When InAl3P2Sb2 [P-4m2] is calculated with r2SCANh+SOC, the calculated band gap is 1.7 eV.
When NiAg2In [I4/mmm] is calculated with r2SCAN, the volume is 16 Å³ per atom.
When B$_{2}$PN [R3m] is calculated with PBEsol (remark: without LO-TO splitting), the top optical phonon is 985 cm⁻¹.
We ran MACE-MPA-0 (machine-learned potential) on B$_{5}$P$_{2}$As$_{2}$Sb [R3m] and found that its volume is 14 Å³ per atom.